Formula; Space group; Case; Functional; Result
Li2CaPbCl6; R3; -3% uniaxial strain along [0001]; r²SCAN; "energy relative to the unstrained cell 1.935 meV/atom; uniaxial stress, positive in tension -0.782 GPa"
Sc6AlGaO2; Fmmm; -1.5% uniaxial strain along [010], other dimensions held; MACE-MPA-0 (machine-learned potential); "energy relative to the unstrained cell 2.101 meV/atom; uniaxial stress, positive in tension -2.665 GPa"
Hg3Zn2S5; I-4m2; +1% uniaxial strain along [001], other dimensions held; GGA-PBEsol; "energy relative to the unstrained cell 0.525 meV/atom; uniaxial stress, positive in tension 0.855 GPa"
Cr4Al3; I4/mmm; +0.8% biaxial strain in the (001) plane; MACE-MPA-0 (machine-learned potential); "energy relative to the unstrained cell 1.301 meV/atom; mean in-plane stress, positive in tension 2.009 GPa"